Computed values

With r2SCAN+U, we obtain for CoGa2F9 in C2/m a density of 3.79 g/cm³ and an energy above competing phases of 38 meV/atom.
With r2SCAN, we obtain for Ti5Ni4In in P4/m a density of 6.73 g/cm³, an energy above competing phases of 25 meV/atom, a cohesive energy of 4.80 eV/atom and a states at Fermi level of 0.78 per eV per atom.
Calculations on rhombohedral Ni2Te3 in R-3m with r2SCAN+rVV10 yield a density of 7.75 g/cm³, an energy above competing phases of 31 meV/atom, a cohesive energy of 3.67 eV/atom and a states at Fermi level of 0.53 per eV per atom. Experimentally, NiTe1.5 (alloy) has a density of 7.87 g/cm³ (powder, X-ray density).
Calculations on cubic ZrH in P-43n (treated as non-magnetic) with r2SCAN yield a density of 6.15 g/cm³, a cohesive energy of 4.43 eV/atom and a states at Fermi level of 0.33 per eV per atom.
With r2SCAN+rVV10, we obtain for UAsN in P4/nmm a density of 9.90 g/cm³, an energy above competing phases of 5 meV/atom, a cohesive energy of 5.93 eV/atom and a states at Fermi level of 0.83 per eV per atom.
Calculations on orthorhombic PdKO in Cmme with vdW-DF3-opt2 yield a density of 5.14 g/cm³, an energy above competing phases of 228 meV/atom and a states at Fermi level of 0.65 per eV per atom.
Calculations on orthorhombic CoY2Lu in Pnma with PBEsol yield a density of 7.14 g/cm³ and a states at Fermi level of 1.06 per eV per atom.
Calculations on LiBaSi2BO7 in C2 with r2SCAN yield a density of 3.92 g/cm³, an energy above competing phases of 10 meV/atom and a cohesive energy of 6.23 eV/atom.